TiO2(001) (anatase, hydroxylated, terminal OH at 4.7 nm⁻²), surface Ti atom (bonded to 6 O; 1.5 Å below the adsorbate-free surface's top heavy atom; Ti-O 1.81 to 2.16 Å) beside intact adsorbed ZrCl4, 0.78 nm⁻² coverage
functional: PBEsol ΔSCF on r2SCAN+rVV10 geometries
remark: its lab check passed, but had no case like this; the real surface's full reconstruction is left out; less sure, as electrons probably drifted into a level that the hole pulls down; less sure for a transition metal in a compound
titanium 2p3/2 core-electron binding energy shift (ΔCEBE) from the same level in the substrate: -0.26 eV